First-principles data

Crystal, Space group, System, Theory, Remark, ⟨d⟩ from the Ba site to its 5 NNs [Å]
BaZrO3, #74, lattice parameters set to SrZrO3 values, HSE06, doubtful: two programs disagree under PBEsol, 2.782